Simulation summary

With HSE06, we obtain for the B_{Si}-Si_{i} associate in diamond cubic silicon in Fd-3m (charge 0, spin 1/2, about Cs symmetry, nucleus: Si with 4 Si at 2.33 to 2.36 Å, 3.25 Å from the atom with the most spin) (remark: this charge is never the stable one) a net spin within the atom's Voronoi cell of 0.143 electrons, a l = 0 projected spin population in the atom's PAW sphere of 0.009 electrons, a p-orbital spin population in the atom's PAW sphere of 0.055 electrons and an integrated d spin density inside the atomic PAW sphere of 0.001 electrons.